Simulation summary

## tetragonal germanium dioxide, Ir-for-Ge substitution, charge +1, spin 1, about D2h symmetry, nucleus: Ge with 6 O at 1.85 to 1.92 Å, 2.94 Å from the atom with the most spin, mean of 2 alike
HSE06 results
remark: the isotropic part lacks core polarization
isotropic ⁷³Ge hyperfine constant: 3.33 MHz
⁷³Ge anisotropic hf coupling A_aniso (A∥ = A_iso + 2A_aniso): 0.06 MHz

## zinc-blende Si₀.₅Ge₀.₅, Mn-for-Si substitution, an ordered alloy, charge 0, spin 3/2, about C3v symmetry, nucleus: Ge with 3 Si at 2.37 to 2.40 Å and 1 Mn at 2.51 Å, 2.51 Å from the atom with the most spin, mean of 3 alike
HSE06 results
remark: may be spin-contaminated; sensitive to the k-mesh; the isotropic part lacks core polarization
isotropic ⁷³Ge hyperfine constant: 15.3 MHz
⁷³Ge anisotropic hf coupling A_aniso (A∥ = A_iso + 2A_aniso): 4.19 MHz